Calculated properties

CsKTl₂I₄ [#10] was studied in r2SCAN+rVV10, where its theoretical band gap equals 3.19 eV.
Within r²SCAN, LaPtP [I41md] is found to have an electrons per atom (filled shells, La 5d) of 2.0, a band centre from the Fermi level (filled shells, La 5d) of -3.12 eV, an electrons per atom (filled shells, La 4f) of 0.2, a band centre from the Fermi level (filled shells, La 4f) of -2.28 eV, an electrons per atom (filled shells, Pt 5d) of 8.9 and a band centre from the Fermi level (filled shells, Pt 5d) of -3.90 eV.